{"compound": "La2FeNiGe4", "space_group": "Amm2, no. 38", "method": "r²SCAN", "density of states within about 0.4 eV of the Fermi level [states/eV per atom]": 0.501, "spin polarisation near the Fermi level [%]": -21.65, "largest spin moment on one atom [μB]": 2.512}
{"compound": "TiTaMoRu", "space_group": "F-43m, no. 216", "method": "HSE", "density of states within about 0.4 eV of the Fermi level [states/eV per atom]": 0.604}
{"compound": "NiCu2Zn3", "space_group": "P-3m1, no. 164", "system": "neutral zinc vacancy (V_Zn) (next to 5 Cu and 3 Ni), cell size N_atoms = 36", "method": "r²SCAN", "density of states within about 0.4 eV of the Fermi level [states/eV per atom]": 0.358}
{"compound": "Y8SnSb3Te4", "space_group": "R-3m, no. 166", "method": "DFT-LDA", "density of states within about 0.4 eV of the Fermi level [states/eV per atom]": 0.364}
{"compound": "Y3RhPd2Ga3", "space_group": "P-62m", "method": "GGA-PBEsol", "density of states within about 0.4 eV of the Fermi level [states/eV per atom]": 0.677}
{"compound": "PdAgF4", "space_group": "P21/c, no. 14", "system": "neutral palladium self-interstitial (Pd_i), cell size N_atoms = 24", "method": "r2SCAN+SOC", "remark": "doubtful: the average over energy may be far from the value at the Fermi level itself, and can even change the other way", "density of states within about 0.4 eV of the Fermi level [states/eV per atom]": 0.355}
{"compound": "CsCo3O6", "space_group": "C2/m, no. 12", "system": "neutral cobalt vacancy (V_Co) (site 2 of 2), cell size N_atoms = 30", "method": "DFT-LDA", "density of states within about 0.4 eV of the Fermi level [states/eV per atom]": 0.820}
{"compound": "TiCu2Al", "space_group": "Fm-3m, no. 225", "method": "r2SCAN-L", "density of states within about 0.4 eV of the Fermi level [states/eV per atom]": 0.443}
{"compound": "Ba2ScTiO6", "space_group": "Fm-3m, no. 225", "system": "neutral barium vacancy (V_Ba), cell size N_atoms = 30", "method": "HSE", "density of states within about 0.4 eV of the Fermi level [states/eV per atom]": 0.222, "spin polarisation near the Fermi level [%]": -98.17, "net spin moment of the cell [μB]": 5, "largest spin moment on one atom [μB]": 0.390}
{"compound": "gamma-VH2", "space_group": "Fm-3m, no. 225", "system": "neutral oxygen at an interstitial site (O_i), cell size N_atoms = 24", "method": "GGA-PBEsol", "density of states within about 0.4 eV of the Fermi level [states/eV per atom]": 0.533, "net spin moment of the cell [μB]": 0.040, "largest spin moment on one atom [μB]": 0.006}
{"compound": "Ni5Al3", "space_group": "Cmmm", "system": "Fe substituting for Al (next to 4 Al and 8 Ni), 1 in 12", "method": "GGA-PBEsol", "density of states within about 0.4 eV of the Fermi level [states/eV per atom]": 0.493, "spin polarisation near the Fermi level [%]": -16.28, "net spin moment of the cell [μB]": 2.884, "largest spin moment on one atom [μB]": 2.598}
{"compound": "ZrTi2MoN2", "space_group": "P2/m", "system": "B substituting for N (next to 4 Ti and 2 Zr), 1 in 8", "method": "HSE", "density of states within about 0.4 eV of the Fermi level [states/eV per atom]": 0.396}